First-principles data

PBEsol on rescaled r2SCAN geometries run on Cu2Al3 [#164], substrate-free layer, 2.91 nm thick, parallel to the (10-10) plane, conduction along [0001] at 300 K, 25 layers of atoms, each face ending in aluminum (remark: not checked against measurements) finished: ballistic conductance per unit width = 14.0 G₀/nm, Sharvin conductance per unit area = 0.372 ×10¹⁵ S/m², ratio of ballistic conductance per cross-sectional area to that of the bulk = 0.650, σ/σ_bulk in the constant relaxation time approximation with τ = τ_bulk = 0.412
harmonic transition-state theory on r2SCAN+rVV10//rev-vdW-DF2 run on decomposition of surface-bound N2H4 to 2 surface-bound NH2 fragments on the Pt(111) facet (remark: the same calculation in rev-vdW-DF2 missed its lab check on barriers; only an estimate, as no saddle converged) finished: log10 of the forward rate constant in s⁻¹ at 200 °C = 6.6, log10 of the forward rate constant in s⁻¹ at 300 °C = 7.6, log10 of the forward rate constant in s⁻¹ at 400 °C = 8.3, 300 °C reverse rate constant per site at unit coverages, log10(k/s⁻¹) = 0.4, log10 γ at 300 °C, γ = reaction probability per gas-surface collision = 0.0
r2SCAN+rVV10//rev-vdW-DF2 run on the reaction ScI3* → ScI2* + I* on Al/Sc-terminated Al3Sc(111) precovered with 3.4 CH3CH(CH2)CH3 per nm², 1.16 nm² cell (remark: the same calculation in rev-vdW-DF2 missed its lab check on clean surfaces' barriers; the layer rearranges into a higher form than its reference, and a lower one may exist; the barrier may be too high, as the path starts above the reactants' lowest state; the saddle has no imaginary mode on a rigid slab) finished: energy barrier for the surface reaction from the adsorbed initial state = 0.46 eV
LAK on r2SCAN geometries run on amorphous 1:2:1 indium-gallium-zinc oxide, Ga atom (bonded to 4 O at 1.81 to 1.88 Å), non-defective cell, melt-quench realization 8 (remark: such values missed their lab check; a learned potential made the glass) finished: C_Q (e²qQ/h) of ⁷¹Ga = 23.0 MHz
LAK ΔSCF on r2SCAN geometries run on amorphous 1:3:6 indium-gallium-zinc oxide, O atom (neighbours Ga at 1.78 Å (which has 4 O), Zn at 1.89 Å (4 O), Zn at 1.94 Å (4 O); H at 2.30 Å; 2.3 Å from the defect) at interstitial H (charge -1; as H on metal; nearest metals Zn at 1.6 Å, Zn at 1.8 Å, Zn at 2.6 Å, Ga at 2.9 Å and Ga at 3.4 Å) (remark: not checked against measurements; a learned potential made the glass; usually not the lowest form at this charge; includes a lasting rearrangement of the glass; without the cell's charged background, about 0.2 eV higher per unit of positive charge) finished: ΔBE(O 1s) relative to the O mean in the defect-free film = -0.61 eV
harmonic transition-state theory on r2SCAN+rVV10//rev-vdW-DF2 run on the reaction SiH2I2* → SiH2I* + I* on Si-terminated PtSi(011) (axes b < a < c) precovered with 5.1 F per nm², 1.58 nm² cell (remark: the same calculation in rev-vdW-DF2 missed its lab check on clean surfaces' barriers; it may split as it lands; the barrier may be too high, as the path starts above the reactants' lowest state; the surface itself rearranges; the layer rearranges into a higher form than its reference, and a lower one may exist) finished: log10 of the forward rate constant in s⁻¹ at 200 °C = 0.5, log10 of the forward rate constant in s⁻¹ at 300 °C = 2.7, log10 of the forward rate constant in s⁻¹ at 400 °C = 4.2
DD-PBE0 run on nitrogen incorporated in place of oxygen in an amorphous Ga-Zn-O network (Ga-to-Zn ratio of 5 to 1) (remark: a learned potential made the glass; not checked against measurements, and a related check on crystals missed; a single hole may be bound too weakly) finished: σ of ε(+1/0) over sites = 0.48 eV, σ of ε(0/-1) over sites = 0.24 eV, intersite standard deviation of the height of the (+1/0) level above the top of the valence band = 0.48 eV, intersite standard deviation of the height of the (0/-1) level above the top of the valence band = 0.29 eV
r2SCAN run on ferroelectric orthorhombic HfO2, H(i)-Sc(Hf) pair, charge 0, C1 symmetry, atom: the defect's H, with 1 O, 1 Sc and 1 Hf as neighbours finished: d(H···O) to the closest acceptor that O–H points towards = 2.05 Å, donor–acceptor distance d(O···O) for the closest acceptor faced by O–H = 2.71 Å, donor–hydrogen–acceptor angle for O–H and the nearest acceptor it faces (O) = 124 °